We ran PET-OMAD-S+D3(BJ) (machine-learned potential) on tetragonal Al<sub>4</sub>NAs<sub>2</sub>Sb [I-42m, no. 121] (at 0.5 GPa) and found that its lowest zone-center optical phonon frequency (negative if imaginary) is 92.87 1/cm.
When MoAs2 [C2/m] (+1.6% biaxial strain in the (001) plane, other dimensions held) is calculated with r2SCAN, the nearest-neighbor distance averaged over all atoms is 2.576 Å, the shortest As–neighbor distance in the first coordination shell is 2.485 Å and the distance from As to its farthest first-shell neighbor is 2.991 Å.
When GaInS2 [R-3m] is calculated with r2SCAN, the lowest zone-center optical phonon frequency (negative if imaginary) is -73.81 1/cm.
When MgFeO4 [Pnc2] is calculated with MACE-MPA-0 (machine-learned potential) (remark: without LO-TO splitting), the highest optical phonon frequency at Γ is 498 1/cm.